First-principles data

Calculations on an As-for-Se substitution (site 3 of 10) in a sheet of PtSn₂Hf₂Se₁₀ (10% As-doped) with PBEsol (remark: doubtful) yield a vacuum work function of 5.3 eV. With HSE06, we obtain for the (10-10) surface of ScHf2Rh4Zn in R-3m (3.9 Å film) a DOS near EF (about ±0.2 eV) of 0.397 states/eV per atom. With LDA, we obtain for a neutral Pt vacancy (site 3 of 3) in Th3Pt4 in R-3 (28-atom cell, Th-rich) (remark: doubtful: it includes the strain energy of another functional's geometry) a formation energy of 0.6 eV. Calculations on a Hf-for-Zr substitution in 1T-ZrTe₂ (substitution level 1/9) with r2SCAN+D3(BJ) yield a lattice parameter along the a axis of 3.983 angstrom, a unit-cell parameter c of 6.719 angstrom, an avg. dopant–NN distance (6 neighbors) of 2.878 angstrom and a volumetric strain based on volume per atom of -0.037 %. Calculations on a sheet of Ga₆Te₄SeS in Cm (layer number N = 1) with r2SCAN+D3(BJ) yield an electron band mass of 0.38 m0. Calculations on Ga₂Sc₅YO₂ in Amm2 with r2SCAN yield an atomic volume of 17 A^3/atom. With PBEsol, we obtain for a sheet of TaWS4 in Pmmn (3 layers) a vacuum work function of 5.9 eV. With LDA, we obtain for the Zn₂BaSb₂ (11-20) surface in P-3m1 (slab thickness = 9.1 Å) a VBM depth below vacuum of 3.7 eV.